Compound & Symmetry & Theory & Effective mass of electrons [m_0] \\
\hline
C5H9Al3FN2O12P3 & P-1 & r²SCAN+rVV10 & 19.00 \\
CrK4Pu3S8 & R-3m & r²SCAN+rVV10 & 1.60 \\
alluaudite-type Fe2MnNaO12P3 & - & r²SCAN+U & 20.00 \\
C7H8O2S & P-1 & r²SCAN+rVV10 & 3.30 \\
AsLiMnO5 & P-1 & r²SCAN+U & 4.00 \\
C7H8N2OS & P21/c & r²SCAN+rVV10 & 8.90 \\
Na2FeAtO6 & P21/c & r²SCAN+U & 0.69 \\
Cl8Li3Tl3V & R-3m & r²SCAN+U+rVV10 & 0.44 \\